Calculated properties

When an O atom (neighbours Ga at 1.85 Å (which has 5 O), Ga at 1.87 Å (4 O), Ga at 1.98 Å (5 O)) in amorphous In-Ga oxide (In:Ga = 1:5) (defect-free, quenched sample 5, 1 eV broadening, energy scale calibrated to ZnO's measured peak) is calculated with LAK with a full core hole on r2SCAN geometries (remark: not checked against measurements; a learned potential made the glass), the O K-edge XAS peak cross-section (1st of 2 peaks) is 1.01 Mb and the σ_peak (O K-edge, 2nd of 2 peaks) is 0.70 Mb.

When one H2 molecule in La2Si2O7 in the amorphous state is calculated with transition-state theory on rev-vdW-DF2 on r2SCAN+rVV10 geometries (remark: not checked against measurements; a learned potential made the glass; uncertain by an order of magnitude or more; a real film may be far more permeable; in some cells a lower path may be missing, or the barrier is only a lower bound for its path, or a structure isn't fully relaxed, or the top is approximate, as no saddle converged), the decadic logarithm of the gas permeability coefficient in mol/(m s Pa), low-concentration limit, 25 °C, median of 5 model cells is -33.1, the decadic logarithm of the gas permeability coefficient in mol/(m s Pa), low-concentration limit, 200 °C, median of 5 model cells is -25.7, the decadic logarithm of the gas permeability coefficient in mol/(m s Pa), low-concentration limit, 400 °C, median of 5 model cells is -22.0 and the decadic logarithm of the gas permeability coefficient in mol/(m s Pa), low-concentration limit, 900 °C, median of 5 model cells is -18.1.

We ran harmonic transition-state theory on r2SCAN+rVV10//rev-vdW-DF2 on the reaction N2H4* + F* → NH2NH* + HF* on Ir(100) (remark: the same calculation in rev-vdW-DF2 missed its lab check on barriers; a lower minimum lies just before the saddle) and found that its log₁₀(k1/s⁻¹), forward step, per site with θ = 1 for each adsorbed reactant, T = 200 °C is 10.5, its log₁₀(k1/s⁻¹), forward step, per site with θ = 1 for each adsorbed reactant, T = 300 °C is 11.2 and its log₁₀(k1/s⁻¹), forward step, per site with θ = 1 for each adsorbed reactant, T = 400 °C is 11.8.

When an O atom (bonded to 2 In, 1 Ga and 1 Zn at 1.82 to 2.33 Å) in amorphous indium gallium zinc oxide with an atomic ratio of In:Ga:Zn = 3:2:1 (defect-free, melt-quenched sample 6) is calculated with DFT-r2SCAN (remark: such values missed their lab check; a learned potential made the glass; the sign means little, as η is near 1), the ¹⁷O quadrupole coupling C_Q (eQV_zz/h) is 2.30 MHz and the asymmetry parameter η of the electric field gradient tensor is 0.90.

When a free-standing 0.48 nm diameter [110] nanowire of OsSi in Pm-3m (6 atoms per repeat, as Os3Si3) is calculated with PBEsol on rescaled r2SCAN geometries (remark: partly reconstructed from the ideal cut), the smearing-broadened DOS(EF) for an in-gap Fermi level is 0.309 states/(eV atom).

We ran DLPNO-CCSD(T)/CBS//B3LYP-D4 plus ωB97M-V/SMD solvation on the aqueous oxidation of the Si-Si bond of SiH(OH)-SiH2 in the ring SiH(OH)(SiH2)3 (a cluster model of amorphous silicon) by H2O2 (3 extra explicit H2O, [etchant] = 1 M, multistep oxidation pathway) (remark: this method missed its lab check) and found that its Δ‡G at 25 °C (greatest increase from the reactants or any preceding local minimum) is 84.2 kJ mol⁻¹ and its log10 of the pseudo-first-order Eyring rate constant per bond in s⁻¹ at 25 °C and 1 mol/L etchant is -2.0.

We ran rev-vdW-DF2 on r2SCAN+rVV10 geometries on one HF molecule in standard-density a-SiO2 network prepared by the bond-switch technique (remark: not checked against measurements; the glass is a bond-switching model) and found that its median permeation activation energy EP (5 cells, maximum along the most favorable pathway through the glass, measured from the free gas) is 0.05 eV and its energy barrier for diffusion along the easiest path through the glass (highest point minus lowest-energy site, median of 5 supercells) is 0.49 eV.

When the band of the symmetric Mo-N stretch of NH2 bonded to two Mo (one mode per cell) at the reacting site after the step NH3 → NH2* + H* (NH3 dissociates at a bond to H) on Mo(110) with 0.5 ML O in threefold hollows, (2×1) (simulation cell of 1.1 nm²) is calculated with r2SCAN+rVV10 (remark: not checked against measurements; the product may have lower forms), the surface-normal component of the infrared intensity per cell is 1.1 km/mol.